GeIrK (P4/nmm), (0 0 1) surface, slab: large
functional: the study of adsorption in BEEF-vdW (on RPBE's structures)
spread of the adsorption energy of CO over BEEF-vdW's ensemble: 0.14 eV

In3Te2 (P-3m1), (0001) surface
functional: the study of adsorption in BEEF-vdW (on RPBE's structures)
spread of the adsorption energy of CO over BEEF-vdW's ensemble: 0.06 eV
spread of the adsorption energy of COOH over BEEF-vdW's ensemble: 0.18 eV
spread of the adsorption energy of CO less that of COOH over BEEF-vdW's ensemble: 0.14 eV

AlGaGe2Pt4 (Pm), (0 0 1) surface, slab: large
functional: the study of adsorption in BEEF-vdW (on RPBE's structures)
spread of the adsorption energy of CO over BEEF-vdW's ensemble: 0.19 eV

GeSiTi (Cmcm), (0 1 0) surface
functional: the study of adsorption in BEEF-vdW (on RPBE's structures)
spread of the adsorption energy of CO over BEEF-vdW's ensemble: 0.12 eV

tetragonal AsFeMn, (0 0 1) surface, slab: large
functional: the study of adsorption in BEEF-vdW (on RPBE's structures)
spread of the adsorption energy of CO over BEEF-vdW's ensemble: 0.22 eV